{"formula": "YbAuIn", "sg": "P-62m", "case": "isolated Mn solute atom", "xc": "r²SCAN", "remark": "it replaces Au; with a chemical potential of -1.16 eV for the replaced atom", "E_sol relative to the pure solute element [eV]": 0.13}
{"formula": "dihafnium silicide", "sg": "I4/mcm", "case": "isolated Sr solute atom", "xc": "r²SCAN", "remark": "it replaces Hf; with a chemical potential of -0.52 eV for the replaced atom", "E_sol relative to the pure solute element [eV]": 3.49}
{"formula": "D023 MnPd3", "case": "isolated Cu solute atom", "xc": "r²SCAN", "remark": "it replaces Pd; with a chemical potential of -0.09 eV for the replaced atom", "E_sol relative to the pure solute element [eV]": -0.08}
{"formula": "Pd", "sg": "Fm-3m", "case": "dilute Rh solute", "xc": "r²SCAN", "remark": "it replaces Pd", "E_sol relative to the pure solute element [eV]": 0.17, "heat of solution ΔH_sol at the solubility limit [eV]": 0.17, "solute misfit volume [Å³ per solute atom]": -0.7, "solute magnetic moment [μB]": 1.4}
{"formula": "tungsten", "sg": "Pm-3n", "case": "isolated Sn solute atom", "xc": "r²SCAN", "remark": "it replaces W", "E_sol relative to the pure solute element [eV]": 1.68, "solute misfit volume [Å³ per solute atom]": 2.6, "maximum binding energy between the solute and a neighbouring vacancy [eV]": 0.75}
{"formula": "Fe2Si", "sg": "P-3m1", "case": "dilute P solute", "xc": "r²SCAN", "remark": "it replaces Si; with a chemical potential of -0.39 eV for the replaced atom", "E_sol relative to the pure solute element [eV]": -0.04}
{"formula": "NiCu3", "sg": "Pm-3m", "case": "isolated Pd solute atom", "xc": "r²SCAN", "remark": "it replaces Ni; with a chemical potential of 0.0 eV for the replaced atom", "E_sol relative to the pure solute element [eV]": -0.38}
{"formula": "ZrSnTe", "sg": "P4/nmm", "case": "isolated Mn solute atom", "xc": "r²SCAN", "remark": "it replaces Sn; with a chemical potential of -0.2 eV for the replaced atom", "E_sol relative to the pure solute element [eV]": 0.39}